First-principles data

With r2SCAN+rVV10, we obtain for orthorhombic ordered ZnTe0.25Se0.75 [Pmn2_1] a net magnetic moment of 0.00 μB per atom.
Calculations on AgZnInSe3 [I-42d] with r2SCAN+rVV10 yield a net magnetic moment of 0.00 μB per atom.
With r2SCAN, we obtain for Ca3Cu6Ga5 [Immm] a net magnetic moment of 0.00 μB per atom.
Calculations on cubic Ba4SiAs4 [P-43n] with r2SCAN+rVV10 yield a net magnetic moment of 0.00 μB per atom.
With r2SCAN, we obtain for tetragonal Cu2BeGeS4 [I-4] a net magnetic moment of 0.00 μB per atom.
Calculations on orthorhombic MgPd4Pt [Cmmm] with r2SCAN yield a net magnetic moment of 0.00 μB per atom.
Calculations on orthorhombic magnesium metasilicate [Pbca] with r2SCAN yield a net magnetic moment of 0.00 μB per atom.
Calculations on Hf6NiBi2 [P-62m] with r2SCAN yield a net magnetic moment of 0.00 μB per atom.
Calculations on monoclinic Ba4Ga2O7 [P2_1/c] with HSE06 yield a net magnetic moment of 0.00 μB per atom.
With HSE06, we obtain for trigonal PrAg3Se3 [P-31m] (remark: 4f moments left out) a net magnetic moment of 0.00 μB per atom.
With r2SCAN+rVV10, we obtain for rhombohedral Ta4Nb4Ru [R3] a net magnetic moment of 0.00 μB per atom.
Calculations on Tl2CdGeTe4 [I-42m] with HSE06 yield a net magnetic moment of 0.00 μB per atom.